[RPBE] Ga solute at the Σ5(310)[001] STGB in bcc Mo, Γ = 1/0.78 atoms/nm² (remark: only its sign in r2SCAN was checked against measurements): Rice-Wang ΔW_sep per solute, most favorable free-surface site on either side of the fracture (< 0 embrittling) = -1.39 eV
[RPBE] Si substituting for Ru at the coincidence interface of RuAl(110) with Si-terminated 3C-SiC(111), 1 solute per 1.64 nm², 13:20 surface unit cell match, twist angle 16.1°, SiC strain 0.8% and -1.3% (remark: the same calculation in r2SCAN missed its lab check; an idealized interface, with no sites tried inside the SiC; includes a transfer of charge that parted faces wouldn't have): Rice-Wang change in cleavage work per impurity atom (negative when embrittling), impurity left on the SiC side of the cleaved interface = -0.52 eV
[DFT (r2SCAN)] B substituting for Si at the coincidence interface of tetragonal MoSi2(110) with β-Si3N4(0001), 1 solute per 0.53 nm², 3:1 surface unit cell match, twist angle 29.9°, Si3N4 strain 3.1% and 2.8% (remark: this method missed its lab check; an idealized interface, with no sites tried inside the Si3N4; the fracture surfaces are metastable; holds only for this coverage, as the guest rebuilds the face; includes a transfer of charge that parted faces wouldn't have): Rice-Wang change in cleavage work per impurity atom (negative when embrittling), impurity left on the Si3N4 side of the cleaved interface = -0.92 eV, change in ideal work of separation per unit area on solute segregation, solute remaining on the Si3N4 surface = -0.28 J/m2
[RPBE] Ag at the Σ3 (112)[1-10] symmetric tilt grain boundary in bcc W, one solute atom per 0.74 nm² (remark: only its sign in r2SCAN was checked against measurements): free-surface minus interface segregation energy per solute atom (Rice-Wang, negative = embrittling), with the solute at its as-cleaved surface site = -1.80 eV
[DFT (r2SCAN)] S at the Ir(111)/TaN(0001) coincidence interface with N-terminated WC-type TaN, 1 solute per 1.02 nm², 16:13 surface unit cell match, twist angle 13.9°, TaN strain 2.7% and 2.7% (remark: this method missed its lab check; an idealized interface, with no sites tried inside the TaN; the fracture surfaces are metastable; the host has moments that may be an artifact): Rice-Wang change in cleavage work per impurity atom (negative when embrittling), impurity left on the TaN side of the cleaved interface = -1.54 eV, change in ideal work of separation per unit area on solute segregation, solute remaining on the TaN surface = -0.24 J/m2
[r²SCAN+rVV10] Mn_Cu at the θ-CuAl2(001) (Al-terminated)/bilayer-graphene coincidence interface, one solute atom in 1.08 nm², cells matched 3:20 at the surfaces, in-plane twist 15°, graphene strains 3.5% and -0.4% (remark: the same calculation in r2SCAN missed its lab check; an idealized interface, with no sites tried inside the graphene): Rice-Wang change in cleavage work per impurity atom (negative when embrittling), impurity left on the CuAl2 side of the cleaved interface = -0.03 eV, change in ideal work of separation per unit area on solute segregation, solute remaining on the CuAl2 surface = 0.00 J/m2
[RPBE] Mg-segregated Mo(110)/TiN(001) coincidence interface, 1 solute per 0.84 nm², 12:10 surface unit cell match, twist angle 26.2°, TiN strain -1.9% and -4.1% (remark: the same calculation in r2SCAN missed its lab check; an idealized interface, with no sites tried inside the TiN; the fracture surfaces are metastable): Rice-Wang change in work of separation per solute atom, solute on the Mo fracture surface (negative if embrittling) = -1.15 eV
[RPBE] N interstitial at the Σ5 (310)/[001] symmetric tilt GB in NiSi2 (fluorite structure), Γ = 1/0.92 atoms/nm² (remark: not checked against measurements; may depend strongly on the coverage; the fracture surfaces are metastable; the cut leaves faces that lie above the crystal's plain ones): free-surface minus interface segregation energy per solute atom (Rice-Wang, negative = embrittling), with the solute at its as-cleaved surface site = 0.16 eV
[RPBE] O at the coincidence interface of Mo(110) with β-Si3N4(0001), one solute atom per 1.05 nm², matched at 15:2 surface cells, rotated by 19.5°, Si3N4 strained by 3.6% and 1.5% (remark: the same calculation in r2SCAN missed its lab check; an idealized interface, with no sites tried inside the Si3N4; a lower structure may exist; the fracture surfaces are metastable; the parted face has a broken bond, near which the guest sits; includes a transfer of charge that parted faces wouldn't have): Rice-Wang change in cleavage work per impurity atom (negative when embrittling), impurity left on the Si3N4 side of the cleaved interface = 0.73 eV
[RPBE] interstitial N at the coincidence interface of Al3Sc(111) with N-terminated wurtzite AlN(000-1), 1 solute per 1.16 nm², 4:13 surface unit cell match, twist angle 13.9°, AlN strain 3.2% and 3.2% (remark: the same calculation in r2SCAN missed its lab check; an idealized interface, with no sites tried inside the AlN; the fracture surfaces are metastable; the conductor would break within itself first): Rice-Wang change in cleavage work per impurity atom (negative when embrittling), impurity left on the Al3Sc side of the cleaved interface = 0.31 eV
[RPBE] Mn on the Ru site at the coincidence interface between RuAl(110) and Ta-terminated TaN(0001) in the WC structure, 1 solute per 1.51 nm², 6:10 surface unit cell match, twist angle 24.7°, TaN strain 1.6% and -0.5% (remark: the same calculation in r2SCAN missed its lab check; an idealized interface, with no sites tried inside the TaN; the conductor would break within itself first): Rice-Wang change in cleavage work per impurity atom (negative when embrittling), impurity left on the RuAl side of the cleaved interface = -0.47 eV
[RPBE] copper substituted for tantalum at the (11-22) twin boundary in WC-structured TaN, Γ = 1/0.84 atoms/nm² (remark: not checked against measurements): free-surface minus interface segregation energy per solute atom (Rice-Wang, negative = embrittling), with the solute at its as-cleaved surface site = 0.22 eV